DFT (r2SCAN) predicts that orthorhombic VGe3S8 (Immm, orthorhombic) (remark: not the ground state; doubtful: the cell and its end members may not have kept one structure) has a formation energy referenced to the P42/mnm phases of VS2 and GeS2 of -4.695 meV/atom.
hybrid DFT (HSE06) predicts that tetragonal VGeS4 (I41md, tetragonal) (remark: doubtful: the cell and its end members may not have kept one structure) has a formation energy referenced to the P42/mnm phases of VS2 and GeS2 of -5.014 meV/atom.